Simulation summary

Within HSE06, on the structure from r2SCAN+U, murdochite-type Ni6MnO8 (space group Fm-3m) is found to have an electronic dielectric constant of 5.00.

Within r2SCAN+rVV10, SrZnSe2 (space group Pmn21) is found to have a crystal density of 4.88 g/cc, a decomposition energy (negative if stable) of 135 meV/atom and a cohesion energy of 3.73 eV/atom.

ordered Mg₀.₇₅Zn₀.₂₅Te (space group No. 215) (temperature: 300) was studied in hybrid DFT (HSE06), where its maximum directional lattice thermal conductivity κ_lat at T = 300 K (BTE with HSE06 force constants) equals 11.29 W/(m K), its direction-averaged LTC in the isotopically pure limit at 300 K (phonon BTE at the HSE06 level) equals 11.73 W/(m K), its τ_4ph⁻¹/τ_tot⁻¹ for heat-carrying phonons at T = 300 K (HSE06, Boltzmann equation) equals 17.0 %, its MFP below which phonons contribute 50% of κ_lat at 300 K (HSE06, BTE) equals 196.1 nm, its a-axis lattice thermal conductivity at 300 K (BTE, HSE06) equals 11.29 W/(m K) and its κ_L along b at 300 K (BTE, HSE06) equals 11.29 W/(m K).

Within DFT (r2SCAN), Ca₅Sb₃ (space group No. 193) (remark: the magnetic order is undecided) is found to have a site magnetic moment (max.) of 0.07 Bohr magnetons, a magnetic polarization J of 0.04 T and an abs(P(E_F)) of 22 %.